Computed values

Crystal & Space group & System & Functional & Work function Φ [eV] \\
\hline
Ta5GeB2 & I4/mcm & (001) facet & r2SCAN & 4.57 \\
CsCl-type YIn & - & (211) facet & r2SCAN & 3.28 \\
CaNi2As2 & I4/mmm & (001) facet, spin-paired calculation & r²SCAN+rVV10 & 2.60 \\
Co3Al & Fm-3m & (110) facet & r2SCAN & 4.94 \\